Calculations on AgTlTe (P4/nmm) with HSE (remark: doubtful: it includes the strain energy of another functional's geometry) yield an energy relative to the Pnma phase of 0.45 meV atom⁻¹.
With RPA@r²SCAN, we obtain for anatase-type ZrO2 (I41/amd) an energy relative to the Pnma phase of -0.43 meV atom⁻¹.